r2SCAN gives orthorhombic SrNbH<sub>5</sub> (No. 58) a mean Sr Bader volume of 18.9 Å3, a mean Nb Bader volume of 14.0 Å3 and a mean H Bader volume of 9.0 Å3.
r2SCAN predicts that monoclinic Cs<sub>2</sub>K<sub>2</sub>RuO<sub>4</sub> (No. 12) has an occupation n_2p per O atom of 5.0 and an occupied O 2p band center relative to the valence band maximum of -2.57 eV.
r2SCAN gives monoclinic Ca<sub>4</sub>Ge<sub>5</sub>Si<sub>2</sub> (No. 10) a mean Ca Bader volume of 14.4 Å3, a mean Ge Bader volume of 27.8 Å3 and a mean Si Bader volume of 24.4 Å3.
HSE06 gives monoclinic Sc<sub>6</sub>SiSe<sub>5</sub> (No. 12) a calculated energy band gap of 0.00 eV.
r2SCAN predicts that hexagonal YCuIn (No. 189) has a color coordinate L* of 77, an a* value of -1, a b* (CIELAB color) of 5 and a C* of 5.
r2SCAN gives LaIr2Si2N (I4/mmm) a mean La Bader volume of 20.8 Å3, a mean Ir Bader volume of 23.0 Å3, a mean Si Bader volume of 6.9 Å3 and a mean N Bader volume of 15.5 Å3.
HSE06 predicts that monoclinic Rb<sub>3</sub>ScO<sub>3</sub> (No. 12) has a calculated E<sub>g</sub>^dir of 4.02 eV and a calculated electronic band gap E<sub>g</sub> with SOC included of 4.02 eV.
r2SCAN+rVV10 predicts that C20H14Br2O2 (P-1) has an E<sub>f</sub> of -0.05 eV/atom.
r2SCAN gives Sr3Zn3Bi (P63/m) a calculated electronic band gap E<sub>g</sub> with SOC included of 0.00 eV.
r2SCAN gives tetragonal BaAg<sub>2</sub>Sn<sub>2</sub> (No. 139) an average partial charge on barium by Bader partitioning of 1.29 e, an average partial charge on silver by Bader partitioning of -0.38 e and an average partial charge on tin by Bader partitioning of -0.26 e.
r2SCAN gives cubic TiFeRhIn (No. 216) a plasma energy ħω_p of 1.71 eV, a root-mean-square Fermi velocity of 1.71 ×10⁵ m/s and a ρ<sub>0</sub> × λ of 32.5 ×10⁻¹⁶ Ω m².
r2SCAN predicts that LaAu3Al2 (Cmcm) has an occupation n_3p per Al atom of 2.5 and a barycentre of the filled part of the Al 3p band referenced to the Fermi energy of -3.72 eV.
r2SCAN+rVV10 gives orthorhombic Na<sub>2</sub>TlCl<sub>3</sub> (No. 26) a m<sub>h</sub>* along c of 1.4 m_0, a hole effective mass along a of 1.7 m_0 and a b-axis hole effective mass of 2.5 m_0.
r2SCAN+U gives quadruple perovskite GdCu<sub>3</sub>Mn<sub>4</sub>O<sub>12</sub> a calculated total gap width in the non-metallic spin channel of 2.48 eV.
r2SCAN shifted to the HSE06 gap gives monoclinic La<sub>3</sub>AgO<sub>6</sub> (No. 10) a calculated excess of the optical onset over the energy gap of 0.33 eV, a direct absorption edge (α = 10 μm⁻¹) of 3.23 eV, an absorption coefficient at 589 nm from direct transitions of 0.00 per μm and an ideal PCE at 0.5 μm absorber thickness (direct transitions only) of 6.4 %.
r2SCAN gives Pa2Pu3ZrN6 (C2/m) a ρλ product along the least favorable axis of 34.7 ×10⁻¹⁶ Ω m² and a spin polarization P of the electric current of -79 %.